r²SCAN run on TaAlSi [No. 43] finished: plasma energy = 4.41 eV, square root of the mean-square Fermi velocity = 6.26 ×10⁵ m/s, ρ0λ product = 17.0 ×10⁻¹⁶ Ω m², minimum plasma frequency = 4.36 eV, maximum plasma frequency = 4.50 eV, electrical resistivity times electron mean free path (ρ·λ) for transport along the best axis = 16.7 ×10⁻¹⁶ Ω m²
r²SCAN run on La2CrN3 [No. 15] finished: average La Bader charge = 1.77 e, average Cr Bader charge = 1.42 e, average N Bader charge = -1.65 e
r2SCAN+rVV10 run on La8Bi5As [I-4] finished: mean atomic volume = 33 Å^3/atom
r²SCAN run on RbTlCr2O8 [P-3] finished: r2SCAN band gap before spin-orbit correction = 2.43 eV
r2SCAN+U run on Tl2AgPuCl6 [No. 14] finished: Ag–Cl nearest-neighbor distance = 2.71 angstrom, Pu–Cl nearest-neighbor distance = 2.72 angstrom, Tl–Cl nearest-neighbor distance = 3.20 angstrom
r2SCAN+U run on Li4NpO5 [No. 87] finished: mean atomic volume = 10 Å^3/atom
r²SCAN run on YTi5 [P-62m] finished: formation energy = 0.1 eV/atom
r²SCAN run on YRh3B2 [No. 191] finished: density of states at the Fermi level = 0.36 per eV per atom
r2SCAN+rVV10 run on C18H14BrNO2S [No. 2] finished: electron effective mass in a direction tilted 4 degrees from the a axis = 8.9 m0, electron effective mass at 13° from the normal to the ab plane = 35 m0
r²SCAN run on RbSr2BiO5 [Immm] finished: mean atomic volume = 17 Å^3/atom
r2SCAN+rVV10 run on C9H20Br4ClN [No. 82] finished: C 2p electron count per atom (filled states) = 3.0, mean energy of the filled carbon 2p states measured from the valence band edge = -4.64 eV, H 1s electron count per atom (filled states) = 0.7, mean energy of the filled hydrogen 1s states measured from the valence band edge = -4.96 eV, N 2p electron count per atom (filled states) = 3.1, mean energy of the filled nitrogen 2p states measured from the valence band edge = -6.76 eV
r²SCAN run on Ca3Hf2ZrAs6 [C2/m] finished: ε2^inter(0.5 eV) = 1.8, ε2^inter(0.75 eV) = 0.37, ε2^inter(1 eV) = 3.3, ε2^inter(1.25 eV) = 20, ε2^inter(1.5 eV) = 21, ε2^inter(2 eV) = 16
r²SCAN run on Ca2Zn(BO3)2 [No. 12] finished: formation energy = -2.8 eV/atom
r²SCAN run on TaNbFe4 [F-43m] finished: magnitude of the spin contribution to the tantalum magnetic moment in the presence of SOC = 0.27 μ_B, magnitude of the spin contribution to the niobium magnetic moment in the presence of SOC = 0.20 μ_B, magnitude of the spin contribution to the iron magnetic moment in the presence of SOC = 2.43 μ_B, total spin magnetic moment with spin-orbit coupling = 8.58 μB per formula unit
r²SCAN run on Sr3CuZn2 [No. 62] finished: formation energy = -0.1 eV/atom
r²SCAN run on Hf4Co3Ir [No. 166] finished: shear elastic modulus = 85.1 GPa, modulus of elasticity = 218 GPa, Poisson's coefficient ν = 0.28, mass per unit volume = 13.7 g/cm³, inverse volume compressibility = 169 GPa, universal elastic anisotropy (AU) = 0.00
r2SCAN+U run on Ba2NiTeO6 [Fm-3m] finished: Ba 5p electron count per atom (filled states) = 5.9, mean energy of the filled barium 5p states measured from the valence band edge = -10.03 eV, Ni 3d electron count per atom (filled states) = 8.2, mean energy of the filled nickel 3d states measured from the valence band edge = -2.98 eV, Te 5s electron count per atom (filled states) = 0.7, mean energy of the filled tellurium 5s states measured from the valence band edge = -9.27 eV
r²SCAN run on Sc8Ag2Al [No. 12] finished: largest local spin moment inside an integration sphere = 0.16 μ_B
r2SCAN+rVV10 run on BaIn2P2 [P21/c] finished: electron effective mass mn* (density of states) = 1.3 m0, NC (300 K) = 3.6e+19 cm^-3, gap to the next-higher conduction band = 0.00 eV, effective mass of holes = 0.74 m0, valence-band density-of-states effective mass = 1.8 m0, effective DOS Nv (T = 300 K) = 5.9e+19 cm^-3
r2SCAN+rVV10 run on Rb2Pt3S4 [Fmmm] finished: stiffness coefficient c11 = 72.5 GPa, stiffness coefficient c12 = 47.4 GPa, stiffness coefficient c13 = 13.4 GPa, stiffness coefficient c22 = 76.2 GPa, stiffness coefficient c23 = 20.7 GPa, stiffness coefficient c33 = 33.2 GPa
r²SCAN run on Co5Ni2 [No. 12] finished: stiffness coefficient c44 = 144 GPa, stiffness coefficient c55 = 83.5 GPa, stiffness coefficient c66 = 156 GPa, stiffness coefficient c15 = -61.5 GPa, stiffness coefficient c25 = 9.9 GPa, stiffness coefficient c35 = 55.2 GPa
r²SCAN run on BaPd3Ga2 [P6/mmm] finished: density of states at the Fermi level = 0.22 per eV per atom
r2SCAN shifted to the HSE06 gap run on Sr2AgF6 [No. 2] finished: refractive index in the long-wavelength limit = 1.56, optical permittivity ε_opt = 2.44, refractive index n (λ = 589 nm) = 1.59, Δn (long-wavelength limit) = 0.148, birefringence value (Δn) at λ = 589 nm = 0.177, Abbe number = 26
r²SCAN run on Tl2Cd2TeO6 [No. 12] finished: ratio of bulk modulus to shear modulus = 2.97, speed of longitudinal sound waves = 3.75 km/s, transverse sound velocity = 1.81 km/s, average sound speed v_avg = 2.03 km/s, TD = 237 K, minimum lattice thermal conductivity κ_min = 0.63 W/m·K